Simulation summary

According to RPBE//rev-vdW-DF2, the reaction Mo(C6H6)2* → Mo(C6H6)* + C6H6* on Mo(110) precovered with 11.4 H per nm² (1.75 nm² cell) (remark: any barrier to entering the layer is left out; DFT didn't follow the whole path) has a saddle-point energy with respect to the gaseous reactant of 1.52 eV. According to rev-vdW-DF2, the reaction Ru(PhEt)(chd)* → Ru(cyclo[C(CH2CH2)CHCHCHCHCH])(chd)* + H* on Ru(10-15) (PhEt: ethylbenzene, chd: 1,3-cyclohexadiene) (remark: this method missed its lab check) has a saddle-point energy with respect to the gaseous reactant of -5.03 eV. According to rev-vdW-DF2, the reaction Rh(acac)(cod)* → Rh(cod)* + acac* on Rh(111) precovered with 3.8 NH per nm² (1.57 nm² cell, acac: acetylacetonate, cod: 1,5-cyclooctadiene) (remark: this method missed its lab check on clean surfaces' barriers; any barrier to entering the layer is left out; DFT didn't follow the whole path) has a saddle-point energy with respect to the gaseous reactant of -1.57 eV. According to r²SCAN+rVV10//rev-vdW-DF2, the elementary reaction Si₂H₆* → SiH₃SiH₂* + H* on Si-terminated MoSi₂(112) (tetragonal phase) at a preadsorbed Si coverage of 16.9 nm⁻² (1.24 nm² cell) (remark: the same calculation in rev-vdW-DF2 missed its lab check on clean surfaces' barriers; the layer has a lower arrangement that the search missed; the surface itself rearranges; counts from the reactant's rearranged layer) has a saddle-point energy with respect to the gaseous reactant of -0.03 eV. At the r²SCAN+rVV10//rev-vdW-DF2 level, N₂H₄* → 2 NH₂* on NH-precovered Ir(111) (7.8 NH/nm²) (1.03 nm² cell) (remark: the same calculation in rev-vdW-DF2 missed its lab check on clean surfaces' barriers; the barrier may be too high, as the path starts above the reactants' lowest state; the layer rearranges into a higher form than its reference, and a lower one may exist; any barrier to entering the layer is left out) shows a saddle-point energy with respect to the gaseous reactant of -0.47 eV. At the RPBE//rev-vdW-DF2 level, loss of one N atom from adsorbed HCN to the surface, forming CH* and N*, on Al-terminated CuAl₂(001) (θ phase) shows a saddle-point energy with respect to the gaseous reactant of -0.10 eV. At the RPBE//rev-vdW-DF2 level, splitting of chemisorbed SiCl₂F₂ into adsorbed SiClF₂ and a chlorine adatom on Si-terminated TaSi₂(101̄2) shows a saddle-point energy with respect to the gaseous reactant of 1.11 eV.